Computed values

Calculations on YSc4GaN6 [P3m1] with MACE-MPA-0 (machine-learned potential) (remark: without LO-TO splitting) yield a highest phonon wavenumber at q = 0 (without LO–TO splitting) of 624 cm-1.
Calculations on InGaSb2 [R-3m] with SevenNet-l3i5 (machine-learned potential) (remark: without LO-TO splitting) yield a highest phonon wavenumber at q = 0 (without LO–TO splitting) of 101 cm-1.
With r2SCAN meta-GGA, we obtain for Ca2Ta2O7 [P21] (remark: without LO-TO splitting) a highest phonon wavenumber at q = 0 (without LO–TO splitting) of 901 cm-1.
Calculations on cubic perovskite NaNbO3 with DFT (PBEsol) (remark: without LO-TO splitting) yield a highest phonon wavenumber at q = 0 (without LO–TO splitting) of 536 cm-1.